Q: What does r2SCAN+rVV10 give for H2O on clean GaN(10-10) (coverage 1.01 per nm², reacted: split into OH (on Ga) and H (on N), 1 O-H bond opened)?
A: The nonlocal correlation contribution to the adsorption energy (dispersion) is -0.10 eV.

Task: estimate the RPBE//rev-vdW-DF2 result for CH2CHCHCH adsorbed on N/Ti-terminated TiN(100) (remark: the same calculation in rev-vdW-DF2 missed its lab check).
Answer: formation energy relative to CH4(g) and H2(g) 6.03 eV

Q: What does PBEsol + Landauer transport give for the fcc Cu(111) / 7 atomic planes of N-terminated rock-salt TiN(111) / hcp Ru(0001) junction (layers named in order from the bottom, domain matching 13:9:12 in surface cells, strain within 2.5%, close-packed rows offset in azimuth by 14° then 30° relative to the preceding layer) (remark: the same calculation in r2SCAN missed its lab check on sharp joins of pure metals; an idealized interface)?
A: The RA product is 2.75 fΩ m², the R̄ (incident from bottom Cu) is 74.2 %, the average reflection probability R for electrons incident from the upper Ru side is 83.3 % and the G/A (Landauer) is 0.2867 ×10¹⁵ S/m².

Q: What does RPBE-D3//r2SCAN+rVV10 give for AlMe2Cl adsorbed on bare β-Ga2O3(010) (adsorbed as the whole molecule, 0.73 per square nanometre) (remark: not checked against measurements; the surface is metastable, as it has a lower form; at best metastable, as a reacted form is lower in r2SCAN+rVV10)?
A: The adsorption energy relative to half a free dimethylaluminum chloride molecule, [AlMe2Cl]2 is -1.71 eV.

Q: What does r2SCAN give for the O interstitial near the interfaces of a HfO2/SiO2/Si(001) gate stack (in amorphous SiO2, 1.1 Å from interface 1 (SiO2 on the top Si(001) surface), bonded to 2 Si for q = 0 and 2 Si for q = -2) (remark: one site in one model; shallow levels aren't counted; the defect moves or rebonds away from this site; its depth differs with its charge)?
A: The charge state of lowest formation energy with EF at the silicon valence band edge is 0.00 e and the defect charge state with the Fermi level at the Si conduction band edge is -2 e.

Q: What does HSE06 ΔSCF on r2SCAN+rVV10 geometries give for a C atom (in C3H8ClOSi; bonded to 3 H and C) of the adsorbed product of the step O-Si(nPr)Cl2* + H2O → O-Si(nPr)Cl(OH)* + HCl (earlier: Si(nPr)Cl3 binds at O-H and loses Cl as HCl) on a-SiO2 functionalized with OH at 4.1 groups/nm² (areal coverage of 0.69 per square nanometer) (remark: its lab check passed, but had no case like this; one small patch, and a learned potential made the glass; the surface is metastable, as it has a lower form; the product may have lower forms)?
A: The C 1s core ionization energy (relative to the vacuum level of the surface with no adsorbate, calibrated using one experimental peak) is 290.13 eV.

Q: What does TASK on r2SCAN geometries give for Si (Fd-3m) with B on 1.56% of the Si sites (7.7×10²⁰ cm⁻³) (periodic array of neutral dopants, at the undoped r2SCAN lattice, no spin-orbit coupling) (remark: the same calculation in HSE06 missed its lab check)?
A: The hole optical mass from rigid-band filling of the pure host to the same carrier concentration is 0.332 mₑ and the unscreened plasma energy of the undoped host in the rigid-band approximation at the same hole concentration is 1.79 eV.

Task: estimate the scalar-relativistic CCSD(T) result for the K + Rh system (two neutral atoms in free space) (lowest state identified, atoms colliding head-on, vs. initial relative kinetic energy) (remark: not checked against measurements).
Answer: r_min at 1000 eV 0.575 angstrom and r_min at 3000 eV 0.393 angstrom

Q: What does ωB97M-V//ωB97X-D3(BJ) give for the gas-phase dissociative ionization e⁻ + MnS2 → MnS⁺ + S + 2 e⁻ (remark: not checked against measurements; spin-contaminated)?
A: The thermochemical onset at 0 K is 10.95 eV.

Q: What does rev-vdW-DF2 give for the reaction Rh(acac)(cod)* → Rh(acac)* + cod* on Rh(111) precovered with 10.2 Si per nm² (1.57 nm² cell, acac: acetylacetonate, cod: 1,5-cyclooctadiene) (remark: this method missed its lab check on clean surfaces' barriers; the barrier may be far too high, as the path may not begin at the reactant's lowest pose; the surface itself rearranges; the clean surface's value is doubtful; only an estimate, as no saddle converged; it binds differently on the clean surface)?
A: The ETS(covered) − ETS(clean), both relative to the gas phase is -0.82 eV.

Task: estimate the r2SCAN on HSE06 geometries result for O incorporated on the As sublattice (O_As) in zinc-blende AsGa (F-43m, no. 216) (charge 0, spin 1/2, about C3v symmetry, nucleus: Ga with 4 As at 2.45 to 2.46 Å, 4.05 Å from the atom with the most spin, mean of 3 alike) (remark: this charge is never the stable one).
Answer: integrated spin magnetization in the atom's Voronoi volume 0.025 electrons

Task: estimate the r2SCAN result for an O atom (bonded to 1 In and 2 Ga; 2.99 Å from the defect) at interstitial H (charge -1; as H on metal; nearest metals Zn at 1.8 Å, In at 1.9 Å, Ga at 2.7 Å, In at 3.2 Å and Ga at 3.2 Å) in amorphous phase of In-Ga-Zn-O with 1:3:2 cation stoichiometry (remark: such values missed their lab check; a learned potential made the glass; usually not the lowest form at this charge).
Answer: ¹⁷O QCC (C_Q) 5.48 MHz and η (EFG) 0.09